Within DFT-r2SCAN, LuOs2 (P63/mmc) is found to have an imaginary dielectric function ε<sub>2</sub> (interband only) at 0.5 eV of 89, an imaginary dielectric function ε<sub>2</sub> (interband only) at 0.75 eV of 61, an imaginary dielectric function ε<sub>2</sub> (interband only) at 1 eV of 42, an imaginary dielectric function ε<sub>2</sub> (interband only) at 1.25 eV of 33, an imaginary dielectric function ε<sub>2</sub> (interband only) at 1.5 eV of 35 and an imaginary dielectric function ε<sub>2</sub> (interband only) at 2 eV of 34.
Within DFT-r2SCAN, Ca2IrGe3 (Fmmm) is found to have an imaginary dielectric function ε<sub>2</sub> (interband only) at 3 eV of 12 and an imaginary dielectric function ε<sub>2</sub> (interband only) at 5 eV of 6.6.